Calculated properties

r²SCAN run on NiPtAl4 intermetallic (space group P4/mmm, #123), 1 + 1 superlattice finished: density = 6.249 g/cm³, mean distance to the nearest neighbour = 2.467 Å, lattice constant a = 4.057 Å, lattice constant c = 5.839 Å, mean distance from Pt to its 8 nearest neighbours = 2.549 Å, mean distance from Ni to its 8 nearest neighbours = 2.451 Å
r²SCAN run on Sc4Ru2LiCu intermetallic (space group P4/nmm, #129), 2 + 2 superlattice finished: density = 5.559 g/cm³, mean distance to the nearest neighbour = 2.794 Å, lattice constant a = 4.570 Å, lattice constant c = 12.95 Å, mean distance from Cu to its 8 nearest neighbours = 2.785 Å, mean distance from Li to its 8 nearest neighbours = 2.815 Å
r²SCAN run on tantalum niobium arsenide (TaNbAs4) (space group P2/c, #13), 2 + 2 superlattice finished: density = 8.752 g/cm³, mean distance to the nearest neighbour = 2.604 Å, lattice constant a = 7.817 Å, lattice constant b = 6.840 Å, lattice constant c = 9.368 Å, β of the conventional cell = 119.7 °
GGA-PBEsol run on Na2ZnFeF6 (space group Amm2), 2 + 2 superlattice finished: density = 4.061 g/cm³, mean distance to the nearest neighbour = 2.097 Å, lattice constant a = 14.91 Å, lattice constant b = 3.011 Å, lattice constant c = 10.25 Å, mean distance from Zn to its 6 nearest neighbours = 2.041 Å
r²SCAN run on InGaAl2Sb2As2 (space group P222, #16), 2 + 2 superlattice finished: density = 5.935 g/cm³, mean distance to the nearest neighbour = 2.691 Å, lattice constant a = 3.125 Å, lattice constant b = 7.467 Å, lattice constant c = 15.15 Å, mean distance from Sb to its 6 nearest neighbours = 2.952 Å
GGA-PBEsol run on Nb2Co4AlGa intermetallic (space group P4/nmm, #129), 2 + 2 superlattice finished: density = 8.449 g/cm³, mean distance to the nearest neighbour = 2.543 Å, lattice constant a = 4.159 Å, lattice constant c = 11.78 Å, mean distance from Ga to its 8 nearest neighbours = 2.550 Å, mean distance from Al to its 8 nearest neighbours = 2.546 Å
r²SCAN run on hafnium titanium nitride (HfTiN) (space group P2/m, #10) finished: density = 9.548 g/cm³, mean distance to the nearest neighbour = 2.137 Å, lattice constant a = 5.012 Å, lattice constant b = 3.134 Å, lattice constant c = 5.330 Å, β of the conventional cell = 93.22 °
r²SCAN run on Zn2SeS (space group P4/nmm, #129), 2 + 2 superlattice finished: density = 5.715 g/cm³, mean distance to the nearest neighbour = 2.510 Å, lattice constant a = 3.677 Å, lattice constant c = 10.39 Å, mean distance from Se to its 6 nearest neighbours = 2.637 Å, mean distance from S to its 6 nearest neighbours = 2.563 Å
GGA-PBEsol run on CaUSi4 (space group I-4m2), 1 + 1 superlattice finished: density = 5.893 g/cm³, mean distance to the nearest neighbour = 2.539 Å, lattice constant a = 3.922 Å, lattice constant c = 14.30 Å, mean distance from U to its 12 nearest neighbours = 3.027 Å, mean distance from Ca to its 12 nearest neighbours = 3.056 Å
HSE run on CsRbAg2Cd2Se4 (space group P-4m2), 1 + 1 superlattice finished: density = 5.583 g/cm³, mean distance to the nearest neighbour = 2.946 Å, lattice constant a = 4.419 Å, lattice constant c = 14.85 Å, mean distance from Cs to its 8 nearest neighbours = 3.795 Å, mean distance from Rb to its 8 nearest neighbours = 3.717 Å
HSE run on cesium barium strontium antimonide (Cs2BaSrSb2) (space group Pccm, #49), 1 + 1 superlattice finished: density = 3.989 g/cm³, mean distance to the nearest neighbour = 3.532 Å, lattice constant a = 8.323 Å, lattice constant b = 8.887 Å, lattice constant c = 8.265 Å, mean distance from Sr to its 4 nearest neighbours = 3.350 Å
r²SCAN run on Zr2WSiGe (space group Pmc21), 2 + 2 superlattice finished: density = 8.915 g/cm³, mean distance to the nearest neighbour = 2.585 Å, lattice constant a = 3.812 Å, lattice constant b = 6.787 Å, lattice constant c = 6.725 Å, mean distance from Si to its 9 nearest neighbours = 2.695 Å
r2SCAN+D3(BJ) run on NbPtSe3Te (space group P3m1, #156) finished: density = 7.762 g/cm³, mean distance to the nearest neighbour = 2.588 Å, lattice constant a = 3.654 Å, lattice constant c = 12.07 Å, mean distance from Nb to its 6 nearest neighbours = 2.711 Å
r²SCAN run on Zr2Cu2SnSiP2 (space group P-4m2, #115) finished: density = 6.582 g/cm³, mean distance to the nearest neighbour = 2.558 Å, lattice constant a = 3.700 Å, lattice constant c = 9.552 Å, mean distance from Zr to its 12 nearest neighbours = 2.938 Å
r²SCAN run on AgAu intermetallic (space group Pbcm, #57), 2 + 2 superlattice finished: density = 14.50 g/cm³, mean distance to the nearest neighbour = 2.884 Å, lattice constant a = 5.839 Å, lattice constant b = 5.022 Å, lattice constant c = 4.763 Å, mean distance from Ag to its 12 nearest neighbours = 2.911 Å
GGA-PBEsol run on BaSrCaMg (space group Pm), 2 + 2 superlattice finished: density = 2.813 g/cm³, mean distance to the nearest neighbour = 3.624 Å, lattice constant a = 8.358 Å, lattice constant b = 4.175 Å, lattice constant c = 9.789 Å, β of the conventional cell = 90.12 °
r²SCAN run on Li2RuIrNi2Ga2 (space group P-4m2, #115), 2 + 2 superlattice finished: density = 9.665 g/cm³, mean distance to the nearest neighbour = 2.499 Å, lattice constant a = 4.090 Å, lattice constant c = 11.59 Å, mean distance from Ir to its 8 nearest neighbours = 2.508 Å, mean distance from Ru to its 8 nearest neighbours = 2.503 Å
HSE run on cesium potassium barium antimonide (CsKBa2Sb2) (space group P-6m2, #187), 2 + 2 superlattice finished: density = 4.677 g/cm³, mean distance to the nearest neighbour = 3.597 Å, lattice constant a = 6.118 Å, lattice constant c = 15.12 Å, mean distance from K to its 14 nearest neighbours = 3.946 Å, mean distance from Cs to its 14 nearest neighbours = 4.002 Å
r²SCAN run on diindium selenide (space group R-3m, #166) finished: density = 6.201 g/cm³, mean distance to the nearest neighbour = 2.930 Å, lattice constant a = 4.097 Å, lattice constant c = 34.11 Å, mean distance from Se to its 6 nearest neighbours = 2.952 Å; vs measured: In2Se (phase not stated): density 6.17 g/cm³
r²SCAN run on Ba2CPNIBr (space group Pm, #6), 2 + 2 superlattice finished: density = 3.902 g/cm³, mean distance to the nearest neighbour = 2.407 Å, lattice constant a = 8.450 Å, lattice constant b = 5.098 Å, lattice constant c = 10.73 Å, β of the conventional cell = 97.63 °
r²SCAN run on TaTiRu2 intermetallic (space group Pmma, #51), 1 + 1 superlattice finished: density = 11.63 g/cm³, mean distance to the nearest neighbour = 2.586 Å, lattice constant a = 4.418 Å, lattice constant b = 4.409 Å, lattice constant c = 6.320 Å, mean distance from Ta to its 14 nearest neighbours = 2.892 Å
r²SCAN run on titanium thallium indium nitride (Ti6TlInN2) (space group P4/mmm, #123), 2 + 2 superlattice finished: density = 7.145 g/cm³, mean distance to the nearest neighbour = 2.256 Å, lattice constant a = 4.230 Å, lattice constant c = 16.48 Å, mean distance from In to its 12 nearest neighbours = 2.954 Å, mean distance from Tl to its 12 nearest neighbours = 2.976 Å
r2SCAN+rVV10 run on HfTaTe2Se2 (space group Cm) finished: density = 8.200 g/cm³, mean distance to the nearest neighbour = 2.683 Å, lattice constant a = 14.59 Å, lattice constant b = 3.706 Å, lattice constant c = 6.444 Å, β of the conventional cell = 116.1 °
GGA-PBEsol run on GdLuTi4Ir4 intermetallic (space group P4/nmm, #129), 2 + 2 superlattice finished: density = 11.49 g/cm³, mean distance to the nearest neighbour = 2.653 Å, lattice constant a = 4.183 Å, lattice constant c = 21.35 Å, mean distance from Lu to its 16 nearest neighbours = 3.294 Å, mean distance from Gd to its 16 nearest neighbours = 3.316 Å